When a C atom (bonded to H and 2 O) of intact adsorbed HCOOH on bare Cu(100) (coverage 0.99 per nm²) is calculated with RPBE ΔSCF on r2SCAN+rVV10 geometries (remark: not checked against measurements), the work-function-corrected C 1s binding-energy shift (φ of the adsorbate-free surface added) relative to C coordinated by H and 2 O in the free HCOOH molecule is -3.63 eV. When C on Ge's site next to S on Ge's site in diamond-cubic Ge (Fd-3m) (at the measured lattice, charge 0, atom: C with 3 Ge at 1.94 Å, part of the defect) is calculated with HSE06 ΔSCF on r2SCAN geometries (remark: such values missed their lab check; one k-point can split like atoms by about 0.3 eV), the C 1s binding energy minus that of carbon substituting for germanium in charge state 0 is -1.81 eV. We ran PBEsol ΔSCF on r2SCAN+rVV10 geometries on a C atom (in a molecule with no bond to the surface; bonded to 3 H and N) of intact adsorbed MeNH2 on α-cristobalite SiO2(101) surface with 4.9 single silanol groups per nm² (adsorbate coverage of 0.61 per nm²) (remark: not checked against measurements) and found that its core-level C 1s binding-energy shift (relative to C bonded to 3 H and N in gaseous MeNH2) is -0.09 eV. We ran r2SCAN ΔSCF on lithium incorporated on the gallium sublattice next to carbon incorporated on the oxygen sublattice in monoclinic gallium(III) oxide (charge +2, on the O site with 3 Ga at 1.84 to 1.94 Å, the O site with 4 Ga at 1.87 to 2.07 Å and the Ga site with 6 O at 1.94 to 2.08 Å, atom: C with 2 O at 1.29 to 1.30 Å, 1 Ga at 2.12 Å and 1 Li at 2.39 Å, part of the defect) (remark: such values missed their lab check; less sure, as charge may have moved towards the hole) and found that its ΔEB(C 1s) relative to C_i (q = +4) is -3.12 eV and its final-state contribution to the C 1s core-level shift relative to interstitial C in charge state +4 is -0.35 eV. When a C atom (bonded to H and 2 C, and to Ga of the surface) of intact adsorbed Pt(MeCp)Me3 on pristine GaAs (110) facet (adsorbate coverage of 0.74 per nm²) is calculated with HSE06 ΔSCF on r2SCAN+rVV10 geometries (remark: not checked against measurements; partly dissociated, with a bond stretched by over 18%), the core-level C 1s binding-energy shift (relative to C bonded to H, 2 C and Pt in gaseous Pt(MeCp)Me3, 1.41, 1.43 and 2.33 Å from its heavy neighbours) is -1.32 eV. We ran HSE06 ΔSCF on r2SCAN+rVV10 geometries on a C atom (in C4H10AlO; bonded to 3 H and C; one of 2 alike) of the adsorbed product of the step O-AlEt2* + H2O2 → O-AlEt(OEt)* + H2O (earlier: AlEt3 monomer binds at O-H and loses Et as C2H6) on hydroxylated α-Al2O3(0001) termination with 15.3 μ-OH/nm² (adsorbate coverage of 0.73 per nm²) (remark: not checked against measurements; the product may have lower forms) and found that its C 1s core-level shift with respect to C bound to 3 H and one C in gas-phase triethylaluminum is -1.53 eV. When a C atom (bonded to 3 H and O; one of 3 alike) of intact adsorbed Si(nPr)(OMe)3 on Ru(0001) (clean surface) (adsorbate coverage of 0.63 per nm²) is calculated with PBEsol ΔSCF on r2SCAN+rVV10 geometries (remark: not checked against measurements), the core-level C 1s binding-energy shift (relative to C bonded to 3 H and O in gaseous Si(nPr)(OMe)3, a mean over 3 such atoms, after adding the adsorbate-free surface's work function) is -0.71 eV. When a C atom (in C5H7O2; bonded to O and 2 C, and to C of the surface) of reacted acetylacetone (enol) (split into C5H7O2 (on C) and H (on C)) on hydrogen-free diamond(100) (2×1) symmetric-dimer surface (adsorbate coverage of 0.99 per nm²) is calculated with r2SCAN ΔSCF on r2SCAN+rVV10 geometries (remark: not checked against measurements; other products may be lower), the C 1s photoelectron peak shift on the binding-energy scale, measured from C bonded to O and 2 C in Hacac vapour with heavy neighbours 1.31, 1.38 and 1.49 Å away is -0.96 eV, the initial-state part of the C 1s shift (relative to C bonded to O and 2 C in gaseous Hacac, 1.31, 1.38 and 1.49 Å from its heavy neighbours) is 0.64 eV and the final-state (screening) part of the C 1s shift (relative to C bonded to O and 2 C in gaseous Hacac, 1.31, 1.38 and 1.49 Å from its heavy neighbours) is -1.60 eV.